transition-state theory on r²SCAN+rVV10 run on amorphous SiO2 with 4.1 OH/nm², reaction [C4H7O2]* + MoO2Cl2 → Cl* + [C4H7O2]MoO2Cl at a full inhibitor layer of butanoic acid (bound by nPrCOOH + OH* → C4H7O2* + H2O; 3.4 per nm²), A = 1.45 nm², P = 10 Pa (remark: not checked against measurements; one patch of a glass that a learned potential made; the slab has a lower form; with estimated vibrations) finished: log10 of the prefactor of the reaction from the adsorbed state in s⁻¹ at 400 °C = 13.2, lg(k/s⁻¹) for the reaction starting from the adsorbed state, 400 °C = -1.2
B2GP-PLYP-D3(BJ)//ωB97X-D3(BJ) run on gaseous HfH, name: hafnium monohydride (remark: not checked against measurements) finished: EA_vert = 0.24 eV, adiabatic electron affinity = 0.23 eV
PBEsol ΔSCF on HSE06 geometries run on Si3N4 on the polar faces of Al0.25Ga0.75N, Al atom (bonded to 3 N at 1.84 Å; 0.0 Å from the defect's centre; 1.2 Å into the Al0.25Ga0.75N from the interface at the metal face (0001) of Al0.25Ga0.75N) at an Al dangling bond (backed by three N) (charge +1; 1.2 Å into the Al0.25Ga0.75N from the interface at the metal face (0001) of Al0.25Ga0.75N) in a stack (remark: atoms' shifts narrowly missed their lab check; one small model of the interface; the frozen core made Al's shifts 12% off in test molecules) finished: Al 2p core-level shift relative to the mean binding energy inside defect-free Al0.25Ga0.75N = 1.18 eV, Al 2p initial-state shift with respect to the average binding energy in the interior of the Al0.25Ga0.75N without the defect = 1.21 eV, core-hole screening term in the aluminum 2p photoemission shift from the mean line inside the Al0.25Ga0.75N before the defect is introduced = -0.03 eV
r2SCAN run on amorphous phase of In-Ga-Zn-O with 3:1:2 cation stoichiometry, In atom (bonded to 5 O and 1 H; to 6 O without the defect; 2.20 Å from the defect) at an O vacancy holding one H (charge +1; as H on metal; the missing O was bonded to 3 In; nearest metals In at 2.0 Å, In at 2.0 Å, In at 2.2 Å, Ga at 3.5 Å and Zn at 3.7 Å) (remark: such values missed their lab check, which had only other elements; a learned potential made the glass) finished: ¹¹⁵In C_Q = -219 MHz, electric field gradient asymmetry parameter = 0.76